crystal  space group  system  theory  result
RhGeO4  Cmmm  (010) surface, 12.6 Å thick layer  WC  vacuum work function 6.67 eV
InGa3P2As2  R3m  Sb substituting for As (SbAs) (site 1 of 4), 1/12 substitution  r2SCAN+D3(BJ)  computed max. energy gap near E_F 0.678 eV; computed gap between the highest occupied and lowest unoccupied levels 0.678 eV